Q: What does r2SCAN on r2SCAN+rVV10 geometries give for a surface Hf atom (bonded to 4 O and F, and to 2 F of the adsorbate; 3.3 Å below the adsorbate-free surface's top heavy atom) beside reacted NF3 (split into NO (with O from the slab, with no bond to the surface) and 3 × F (on Hf)) on am-HfO<sub>2</sub> with a surface F concentration of 6.7 at./nm² (coverage 0.84 per nm²) (remark: one small patch, and a learned potential made the glass; the surface is metastable, as it has a lower form; other products may be lower)?
A: The Bader effective charge of hafnium in the ground state is 2.69 e and the Bader charge on core-ionised Hf, counting the hole's positive charge is 2.87 e.

Task: estimate the r²SCAN result for the point defect P<sub>S</sub> in cubic ZnS (charge 0, D2d but nearly Td symmetry, atom: the defect's P, with 4 Zn as neighbours) (remark: a nearby empty level may soften the modes too much; the cell may be too small; may depend on the cell's size and k-points).
Answer: largest wavenumber from the one-atom partial Hessian (rest of the lattice frozen) 293 cm^-1, Einstein wavenumber along the intermediate principal axis (all other atoms fixed) 256 cm^-1 and Einstein wavenumber along the softest principal axis (all other atoms fixed) 256 cm^-1

Task: estimate the r2SCAN+rVV10 result for an In atom (in C2H6In; bonded to 2 C, and to 2 O of the surface) of the adsorbed product of the step O-H* + InMe3 → O-InMe2* + CH4 on ZrO<sub>2</sub>(-111) (monoclinic, hydroxylated, 2.3 terminal OH + 2.3 bridging OH + 2.3 H<sub>2</sub>O per nm²) (coverage 0.75 per nm²) (remark: the product may have lower forms).
Answer: shortest In–C bond length 2.15 Å, longest In–C bond length 2.16 Å, shortest In–O_surf bond distance 2.14 Å, largest In(adsorbate)–O(surface) bond distance 2.21 Å and height above the topmost non-hydrogen atom of the adsorbate-free surface 1.2 Å

Q: What does r²SCAN give for near-interface Si_Ga in an a-SiO<sub>2</sub>/a-InGaZnO<sub>4</sub> stack (0.7 Å into the amorphous InGaZnO4 from interface 2, at a site bonded to 4 O) (remark: one site in one model; shallow levels aren't counted)?
A: The q for E<sub>VBM</sub> ≤ E<sub>F</sub> ≤ E<sub>CBM</sub> in a-InGaZnO<sub>4</sub> is 1 e.

Task: estimate the transition-state theory with Eckart tunneling on PW6B95-D3(BJ)//ωB97X-D3(BJ) result for the gas-phase reaction of RhCl₃ with PH₃ giving the oxidative-addition product RhH(PH₂)Cl₃ (remark: the same calculation in ωB97M-V missed its lab check on rates; a ground state's spin is unsure; spin-contaminated; a lower saddle may exist; overstated, as the saddle lies below the reactants; may be far slower at low pressure; the pair may be trapped as a complex).
Answer: log10 of the bimolecular rate constant in cm³/(molecule·s) at 100 °C (high-pressure limit) -10.4, log10 of the bimolecular rate constant in cm³/(molecule·s) at 200 °C (high-pressure limit) -11.0, log10 of the bimolecular rate constant in cm³/(molecule·s) at 300 °C (high-pressure limit) -11.4 and log10 of the bimolecular rate constant in cm³/(molecule·s) at 400 °C (high-pressure limit) -11.6

Q: What does RPBE give for NbN (Fm-3m, #225) (under a constant hydrostatic pressure of 8 GPa, in tension along [111], other stresses relaxed, stress and strain counted from the hydrostatic state) (remark: not checked against measurements; in r2SCAN the structure is unstable, or nearly so, even before it's strained; another distortion may set in much earlier; earlier instabilities weren't tested)?
A: The tensile σ<sub>ideal</sub> (first true-stress peak) is 99.6 GPa and the engineering strain corresponding to the ideal tensile strength is 52.5 %.

Task: estimate the HSE result for interstitial O near the interface of amorphous Al2O3 on amorphous InGa3Zn2O8 (3.6 Å into the amorphous Al2O3 from interface 1, bonded to 1 Al + 1 O at charge +1, bonded to 4 Al at charge -2) (remark: one site in one model).
Answer: net spin polarization N↑ − N↓ in charge state -1 1 Bohr magnetons, minimum bond length at the O atom (O–Al bond), charge state -1 1.827 Å, atomic charge of O in the intrinsic atomic orbital basis, charge state -1 -0.56 e and largest atomic Hirshfeld spin population, on O, charge state -1 0.66 Bohr magnetons

Task: estimate the r2SCAN+rVV10 result for the etch step *Al + *NH2 + HBr(g) → *Al-Br + NH3(g) (HBr turning NH2 into NH3; once the site has reacted with 1 HBr) on AlN(10-10), with one F on each top Al and one H on each top N (0.93 nm² cell) (remark: the reference surface relaxed to a lower form; the saddle covers only a later part of the step).
Answer: outward dipole moment of the cell at the TS relative to the unreacted surface -0.04 e Å

Task: estimate the r2SCAN+rVV10 result for the 180° polarization domain wall on the (010) plane of orthorhombic Hf<sub>0.833</sub>Y<sub>0.083</sub>Nb<sub>0.083</sub>O<sub>2</sub> (space group No. 29, Pca2_1) (with the tetragonal pattern kept and the polar layers in register, one random arrangement of 216 sites).
Answer: avg. Hf bond length, mid-domain 2.147 Å, avg. Y bond length, mid-domain 2.274 Å, avg. Nb bond length, mid-domain 2.070 Å, mean bond length d<sub>av</sub> of Hf in the domain-wall layer 2.147 Å, mean bond length d<sub>av</sub> of Y in the domain-wall layer 2.362 Å and mean bond length d<sub>av</sub> of Nb in the domain-wall layer 2.012 Å

Q: What does r²SCAN give for an O atom (bonded to 1 In and 3 Zn; 2.99 Å from the defect) at interstitial H (charge -1; as H on metal; nearest metals Zn at 1.7 Å, In at 2.0 Å, Zn at 2.7 Å, In at 2.8 Å and Zn at 2.9 Å) in amorphous InZnO_x (In/Zn = 1/2) (remark: not checked against measurements; a learned potential made the glass; usually not the lowest form at this charge; includes a lasting rearrangement of the glass; without the cell's charged background, about 0.2 eV higher per unit of positive charge; with the core hole its sign may differ)?
A: The O 1s XPS binding energy shift (initial-state approximation) referenced to the mean of all O sites in the defect-free film is 0.27 eV and the O 1s binding energy shift in the initial-state approximation, relative to the same atom without the defect is 0.20 eV.

Q: What does HSE06-D3(BJ)//r2SCAN+rVV10 give for the etch reaction LaCl3(s) + 2 THF(g) → LaCl3(THF)2(g) of LaCl<sub>3</sub> (bulk) (P63/m) (remark: only r2SCAN+rVV10 has a lab check's verdict)?
A: The ΔE<sub>overall</sub> per atom removed is 1.28 eV.

Q: What does PBEsol on HSE06 geometries give for Al on Ga's site next to Zn on Ga's site in β-Ga2O3 (C2/m) (charge 0, spin 1/2, on the Ga site with 4 O at a mean 1.84 Å and the Ga site with 6 O at a mean 2.00 Å, about C1 symmetry, nucleus: Ga with 6 O at 1.93 to 2.09 Å, 3.43 Å from the atom with the most spin) (remark: the isotropic part lacks core polarization)?
A: The gallium-69 contact hyperfine constant is -18.0 MHz and the Ga-69 dipolar hyperfine constant A<sub>dip</sub> (A∥ = A<sub>iso</sub> + 2A_dip) is 0.34 MHz.